First-principles data

NiAuZn₆ [#123], neutral zinc vacancy defect (next to 4 Ni and 8 Zn), calculated in a cell of 32 atoms by HISS → DOS near EF (about ±0.4 eV) 0.222 states/eV per atom
Ta₂Rh₅Ni [#55], platinum on the nickel site, substitution level 1/4 by PBEsol → DOS near EF (about ±0.4 eV) 0.620 states/eV per atom
NiAuAgIn₂ [#156], neutral interstitial silver, calculated in a cell of 30 atoms by LDA → DOS near EF (about ±0.4 eV) 0.501 states/eV per atom
Co2FeSi [Fm-3m], Li substituting for Si, 1 in 8 by r2SCAN → DOS near EF (about ±0.4 eV) 0.181 states/eV per atom, DOS spin polarization near EF 71.68 %, total spin moment ms of the cell 45 μB, maximum spin magnetic moment on a single atom 3.056 μB
Mn₂Fe₁₀CoNi [#38] by SOGGA (remark: doubtful) → DOS near EF (about ±0.4 eV) 1.244 states/eV per atom, DOS spin polarization near EF 1.59 %, maximum spin magnetic moment on a single atom 2.240 μB
BaHf₄S₈ [#166] by MS-PBEl → DOS near EF (about ±0.4 eV) 0.334 states/eV per atom
Li4Ba3Bi4 [C2/m], neutral Bi vacancy (6-fold site), 33-atom cell by PBEsol → DOS near EF (about ±0.4 eV) 0.169 states/eV per atom
Mg₄Ag₃ [#148], neutral silver on the magnesium site (next to 6 Ag and 2 Mg), calculated in a cell of 28 atoms by HSE06 (remark: doubtful) → DOS near EF (about ±0.4 eV) 0.275 states/eV per atom
Ta₂NbWS₈ [#156], scandium on the tantalum site (site 2 of 2), substitution level 1/6 by r2SCAN+rVV10 → DOS near EF (about ±0.4 eV) 0.457 states/eV per atom
Hf2TiC3 [P-3m1], neutral Hf-on-Ti antisite, 48-atom cell by PBEsol → DOS near EF (about ±0.4 eV) 0.160 states/eV per atom
CeC₃O₆H₃ [#160], neutral oxygen vacancy defect (3-fold site), calculated in a cell of 26 atoms by PBEsol → DOS near EF (about ±0.4 eV) 0.607 states/eV per atom, DOS spin polarization near EF 83.04 %, total spin moment ms of the cell 2 μB, maximum spin magnetic moment on a single atom 0.819 μB
ZrFeP [#62] by r2SCAN → DOS near EF (about ±0.4 eV) 0.651 states/eV per atom, G_Hill 129.3 GPa, polycrystalline Young's modulus (Hill) 321.9 GPa, Poisson's ratio νH in the Hill approximation 0.245, polycrystalline P-wave velocity 7.326 km s⁻¹, polycrystalline shear wave velocity 4.256 km s⁻¹
Ir₃InAl₂ [#123], neutral iridium on the aluminum site, calculated in a cell of 24 atoms by BLYP → DOS near EF (about ±0.4 eV) 0.380 states/eV per atom
Zr4SnC2Sb [Amm2] by r2SCAN → DOS near EF (about ±0.4 eV) 0.420 states/eV per atom
PtPdAuBi [#216], neutral palladium vacancy defect, calculated in a cell of 32 atoms by r2SCAN (remark: doubtful) → DOS near EF (about ±0.4 eV) 0.363 states/eV per atom
Y₂Au₄ZnGa₃ [#115] by r2SCAN → DOS near EF (about ±0.4 eV) 0.443 states/eV per atom